First-principles data

r2SCAN meta-GGA gives NaCaHgBi [F-43m, No. 216] (temperature: 300, carriers: holes, doping: 19) an AMSET-calculated p-type mobility at 300 K along the axis with the second-highest mobility of 639 cm2/V·s, a Fröhlich scattering fraction for holes in the impurity-free crystal at 300 K of 87 %, an intrinsic hole–polar-phonon scattering rate at 300 K of 17.9 per ps, a μp from AMSET at 300 K and 10¹⁹ holes/cm³ of 478 cm2/V·s, an AMSET-predicted p-type electrical conductivity at a carrier density of 10¹⁹ cm⁻³ and T = 300 K of 774 S/cm and a valence-band deformation potential of 1.4 eV.